First-principles data

formula	space group	system	functional	remark	result	measured
orthorhombic ferrous disulfide	-	-	DFT (r2SCAN)	-	hole polaron mass 1.0 m_e	-
Sc₂Pt₂Ga	C2/c	-	DFT (r2SCAN)	-	field gradient Vzz (Pt) 34.5 ×10²¹ V/m²; field gradient's asymmetry (Pt) 0.67	-
YPdPt2Si2	P-3m1	-	DFT (r2SCAN)	-	field gradient Vzz (Pt) 8.80 ×10²¹ V/m²; field gradient's asymmetry (Pt) 0.00	-
Rb₃Cu₂PdCl₉	P3̄m1	-	DFT (r2SCAN)	-	mean spins by Hirshfeld partitioning (Pd) 0.45 μB	-
Cu2CdSiS4	Pmn21	on the r2SCAN structure	G0W0 from PBE	-	calculated band gap 2.30 eV	band gap 2.45 eV (orthorhombic)
CaGeIrO₆	P3̄1c	-	r2SCAN + spin-orbit coupling	-	orbital moments (spins along [0.22 0 1], Ir) -0.033 μB; orbital moments (spins along [0.22 0 1], O) 0.014 μB; orbital moments (spins along [1 0 −0.06], Ir) 0.003 μB; orbital moments (spins along [1 0 −0.06], O) 0.011 μB	-
HfCoIr	Imma	-	r2SCAN + spin-orbit coupling	-	magnetic anisotropy constant 2.19 MJ/m³; magnetic anisotropy energy 0.62 meV per magnetic atom; magnetic anisotropy field 12 T; magnetic hardness parameter 3.59; bound on the energy product 42 kJ/m³	-
B6As	R-3m	Te on As's site	hybrid DFT (HSE06)	further charges may be stable	transition level above valence band (+1/0) 2.82 eV; transition level below conduction band (+1/0) 0.59 eV	-